Calculations on a LiBiSiO4(011) slab [Pnma, No. 62] with r²SCAN yield an IP of 6.0 eV.
Calculations on a Hg2In5Te2(001) slab [Cmce, No. 64] with r2SCAN+rVV10 yield a surface energy σ of 0.5 J/m2.